Task: estimate the B3LYP result for tetragonal CsO2 (I4/mmm).
Answer: local spin moment on O 0.31 Bohr magnetons

Task: estimate the MS2 result for tetragonal potassium dioxide (I4/mmm).
Answer: local spin moment on O 0.31 Bohr magnetons